Calculated properties

According to PBEsol, WSe2: monolayer WSe2 with 3 Si added and 2 Se removed, structure 285c5d has an energy relative to the initial configuration of -1.51 eV. At the PBEsol level, Si: the Si(001) surface with 1 Hf, 1 N and 1 H added, and 1 Si removed, structure b46453 shows an energy relative to the initial configuration of 0.09 eV. According to r²SCAN, MoS2: monolayer MoS2 with 1 Mo and 2 S removed, structure e1d464 has an energy relative to the initial configuration of -1.02 eV. At the r²SCAN level, SiC: 4H-SiC with 2 C and 3 O added, in charge state −1, structure 61dc9d shows an energy relative to the initial configuration of 0.36 eV. According to PBEsol, Cu: the Cu(100) surface with 1 Cu and 2 Si added, structure e93d46 has an energy relative to the initial configuration of -0.12 eV. According to PBEsol, HfO2: monoclinic HfO2 with 1 Ti and 2 H added, and 1 Hf removed, structure 37051a has an energy relative to the initial configuration of -0.58 eV. At the PBEsol level, AlN: AlN with 1 B, 1 Sc and 1 H added, and 2 Al removed, in charge state −1, structure 8f839e shows an energy relative to the initial configuration of -1.32 eV. According to PBEsol, ZrO2: monoclinic ZrO2 with 2 Al and 1 O added, and 2 Zr removed, in charge state −1, structure 8e8def has an energy relative to the initial configuration of 0.01 eV.